Ga3AlN4 (R3m), +0.8% uniaxial strain along [11-20]
functional: DFT (r2SCAN)
lowest optical phonon at the zone centre (negative if imaginary): 107.1 cm⁻¹